Within revPBE0, BiGa2AlN4 (C2) is found to have a calculated band gap of 1.83 eV.
Within r²SCAN, Ba3GaO4F (I4/mcm) is found to have a calculated smallest direct gap of 4.819 eV.
Within WC, Nb2Co (P-3m1) is found to have a calculated band gap of 0.00 eV.
Within PET-OMat-S (machine-learned potential), α′-Ag3In (Pm-3m) (+2.4% uniaxial strain along [111]) is found to have an energy relative to the unstrained cell of 2.573 meV/atom and a uniaxial stress, positive in tension of 1.735 GPa.
Zr3Pt2NiSi3 (P3m1) (on the lattice of Ti3Pt2NiSi3) was studied in DD-RSH-CAM, where its calculated band gap equals 1.21 eV.
Ni5Cu2Au2 (Immm) (+1% biaxial strain in the (001) plane) was studied in PET-OMat-S (machine-learned potential), where its energy relative to the unstrained cell equals 2.061 meV/atom and its mean in-plane stress, positive in tension equals 2.625 GPa.
CsTlTcFCl5 (P4mm) was studied in HISS (remark: doubtful: the run may have ended in a false, metastable or unconverged electronic or spin state), where its calculated band gap equals 0.00 eV.
C4H12F4O2Se2Sn2 (P-1) was studied in HSE06+D3, where its calculated band gap equals 4.76 eV.